Task: estimate the SOGGA11 result for TiTaMoCo [Imm2].
Answer: enthalpy of formation -0.12 eV per atom

Task: estimate the PET-OMat-S (machine-learned potential) result for ordered CdS0.25Te0.75 [P3m1].
Answer: enthalpy of formation -0.47 eV per atom

Q: What does optPBE-vdW give for Fe5Ga [P4/mmm]?
A: The enthalpy of formation is -0.03 eV per atom.

Task: estimate the r²SCAN result for Li2BaGeO4 [I-42m].
Answer: enthalpy of formation -2.42 eV per atom

Task: estimate the r²SCAN result for Cd3Zn2Se4Te [Imm2].
Answer: enthalpy of formation -0.73 eV per atom

Task: estimate the HSE06 result for theta-Al2Cu [I4/mcm] (remark: doubtful: it includes the strain energy of another functional's geometry).
Answer: enthalpy of formation -0.15 eV per atom
In the lab, Al2Cu (I4/mcm) shows a formation enthalpy of -9.75 kcal/mol (298 K).

Task: estimate the r²SCAN result for Hg4AgAl3 [P4/mmm].
Answer: enthalpy of formation 0.22 eV per atom

Q: What does rev-vdW-DF2 give for As2 Bi1 Sb1 Se2 Te4 [Pm]?
A: The enthalpy of formation is -0.10 eV per atom.